When an O atom (bonded to 1 In, 1 Ga and 1 Zn; 3.33 Å from the defect) at interstitial H (charge -1; as H on metal; nearest metals Ga at 1.6 Å, Zn at 3.1 Å, Zn at 3.2 Å, Ga at 3.2 Å and Zn at 3.3 Å) in InGaZnO4 in a low-density amorphous state at 5.24 g/cm³ is calculated with HSE06 on r2SCAN geometries (remark: such values missed their lab check; a learned potential made the glass; usually not the lowest form at this charge), the ¹⁷O C_Q is 4.71 MHz.